Calculated properties

Q: What does GGA-PBE give for the (001) facet of karrooite (MgTi2O5) in Cmcm, orthorhombic (15.2 Å thin film)?
A: The valence band maximum below the vacuum level is 6.11 eV.

Q: What does r²SCAN give for Mg8S3O5 in C2, monoclinic?
A: The conduction-band effective mass is 0.36 m0.

Q: What does MACE-MPA-0 (machine-learned potential) give for V_As (q = 0) (site 1 of 4) in Ga2NAs in Cm, monoclinic (relative to the pure elements, supercell of 32 atoms)?
A: The ΔE_f is 1.31 eV.

Task: estimate the GGA-PBEsol result for LN-type ZnSnO3 (remark: doubtful).
Answer: average high-frequency dielectric constant 4.901 and mean long-wavelength refractive index 2.214

Task: estimate the r²SCAN result for V_Ga (q = 0) in CuAu-I ordered InGaAs2 (supercell size: 32 atoms).
Answer: mean outward displacement of first-shell atoms from the defect site -0.178 Å and maximum displacement of a host atom from its unrelaxed position 0.211 Å

Q: What does GGA-PBE give for the (11-20) facet of calcium cadmium arsenide (CaCd2As2) in P-3m1, trigonal (8.9 Å thin film)?
A: The surface energy is 0.59 J m-2.

Q: What does GGA-PBE give for Si_Ti (q = 0) (site 2 of 3) in niobium titanium silicide (NbTi3Si4) in Pmmm, orthorhombic (supercell size: 32 atoms)?
A: The average DOS within approximately ±0.4 eV of the Fermi level is 0.585 states/eV per atom.

Task: estimate the GGA-PBEsol result for hafnium zirconium tin oxide (Hf2ZrSnO8) in P1, triclinic.
Answer: E_f -3.15 eV/atom